First-principles data

crystal & space group & method & remark & hole effective mass (harmonic mean over directions) [mₑ] \\
\hline
Cu₂InGaO₄ & P2/m & PBEsol & doubtful & 1.082 \\